Crystal & Symmetry & Case & Method & Result \\
\hline
Sc8Ti13C19 & P3 & - & r2SCAN & mean atomic volume 12 Å³ per atom \\
cubic CdPtZr$_{6}$ & Pm-3 & - & r2SCAN & ΔH$_{f}$ -0.3 eV/atom \\
TcSn15Ge31Si16S & P1 & - & r2SCAN & crystal density 4.91 g/cc; energy relative to competing phases 119 meV atom⁻¹; atomization energy per atom 3.88 eV/atom \\
tetragonal PZr$_{3}$(101) surface & P4$_{2}$/n & - & r2SCAN & work function 3.5 eV \\
monoclinic CoGa$_{3}$Ni$_{8}$ & C2/m & - & r2SCAN & mean atomic volume 11 Å³ per atom \\
monoclinic CuLa$_{3}$Se$_{3}$Sn & Cc & - & r2SCAN & mean atomic volume 26 Å³ per atom \\
Ag16AuB15O32 & P1 & - & r²SCANh & computed lowest direct bandgap 1.84 eV; crystal density 4.73 g/cc \\
rhombohedral KScSe$_{2}$ & R-3m & neutral missing scandium atom & r2SCAN & net magnetic moment of the vacancy supercell relative to the pristine supercell 0.89 Bohr magnetons \\